First-principles data

1. Sn5W8O22 (P63/m), Mo on W's site: the study of a defect (r2SCAN, along one configuration coordinate) defect luminescence FWHM at 300 K 0.46 eV, Huang-Rhys factor of the defect 7.0
2. zircon-type ScVO4 (I41/amd), Ca on Sc's site: the study of a defect (r2SCAN, along one configuration coordinate) defect luminescence FWHM at 300 K 0.67 eV, Huang-Rhys factor of the defect 15.4
3. BeMgP4Sn2 (No. 82), substitutional Sb impurity at the Sn site (Sb_Sn): the study of a defect (r2SCAN, along one configuration coordinate) defect luminescence FWHM at 300 K 0.29 eV, Huang-Rhys factor of the defect 7.4
4. Nb2MoO8 (P1), Ru on Mo's site: the study of a defect (r2SCAN, along one configuration coordinate) defect luminescence FWHM at 300 K 0.60 eV, Huang-Rhys factor of the defect 9.0
5. CdMgP4Si2 (No. 82), substitutional Ag impurity at the Cd site (Ag_Cd): the study of a defect (r2SCAN, along one configuration coordinate) defect luminescence FWHM at 300 K 0.21 eV, Huang-Rhys factor of the defect 3.2
6. Ag2CdS3SeSn (No. 8), substitutional Fe impurity at the Cd site (Fe_Cd): the study of a defect (r2SCAN+rVV10, along one configuration coordinate) defect luminescence FWHM at 300 K 0.19 eV
7. O2Si (No. 72), substitutional Bi impurity at the Si site (Bi_Si): the study of a defect (r2SCAN, along one configuration coordinate) defect luminescence FWHM at 300 K 0.76 eV, Huang-Rhys factor of the defect 11.9
8. ordered CdSe0.75S0.25 (No. 31), substitutional Sb impurity at the Se site (Sb_Se): the study of a defect (r2SCAN+rVV10, along one configuration coordinate) defect luminescence FWHM at 300 K 0.32 eV, Huang-Rhys factor of the defect 18.2